Computed values

monoclinic Mg3Ge3V2O12 in C2/m, monoclinic by r2SCAN+U → compression modulus 176 GPa